Task: estimate the r2SCAN+rVV10 result for K2Ba4SbAsO2 in Cmcm.
Answer: magnetic moment per atom 0.0 Bohr magnetons per atom

Q: What does r2SCAN give for Ba4Zr4O11 in P4/mmm?
A: The magnetic moment per atom is 0.0 Bohr magnetons per atom.

Task: estimate the r2SCAN result for LiNbW3S8 in P63/mmc.
Answer: mean atomic volume 18 Å³ per atom

Task: estimate the HSE06 result for Ca2BeP2 in Ibam.
Answer: theoretical minimum vertical gap between the valence and conduction bands 1.79 eV

Q: What does LAK give for Ba24Ca24Mg23Si3P46 in Cm (no spin)?
A: The mass per unit volume is 3.26 g/cc.

Q: What does r2SCAN give for LiTi2Ta6Nb10C15S6 in P31m?
A: The ΔH_f is -0.9 eV per atom.

Task: estimate the r2SCAN result for MnPd4Cd3 in P21/m.
Answer: maximum local magnetic moment 4.26 μ_B, magnetisation μ_0M 0.00 T, unsigned degree of spin polarisation at E_F 0.00 % and energy of the lowest non-ferromagnetic order relative to the ferromagnetic state -17 meV per magnetic atom

Q: What does r2SCAN give for ordered PdSn0.5Ge0.5 in P21/m?
A: The mass per unit volume is 9.37 g/cc, the energy above the lowest-energy combination of other phases is 16 meV per atom, the cohesive energy is 4.28 eV per atom and the electronic DOS g(E_F) is 0.30 per eV per atom.

Task: estimate the r2SCAN+rVV10 result for Cd2ZnGaSbTe3 in Pmn21.
Answer: bulk modulus B 47 GPa

Q: What does r2SCAN give for LiPrCo26Ni14Al4B12 in R3m?
A: The mean atomic volume is 10 Å³ per atom.

Task: estimate the HSE06 result for CuSn2(AsO4)3 in Cc.
Answer: theoretical VBM–CBM gap 1.5 eV

Task: estimate the r2SCAN result for Mn5AlB6 in P21/m.
Answer: magnetic moment per atom 0.8 Bohr magnetons per atom

Task: estimate the r2SCAN+rVV10 result for Rh3Pt3Sn2Bi4 in P-3m1.
Answer: G 45 GPa and elastic modulus 121 GPa

Task: estimate the r2SCAN result for beta-RbCuC2.
Answer: magnetic moment per atom 0.0 Bohr magnetons per atom

Task: estimate the r2SCAN+rVV10 result for Al4BiSb3 in Pmn21.
Answer: magnetic moment per atom 0.0 Bohr magnetons per atom

Task: estimate the r2SCAN result for Zr2Nb3AlGeSi2 in Pnma.
Answer: magnetic moment per atom 0.0 Bohr magnetons per atom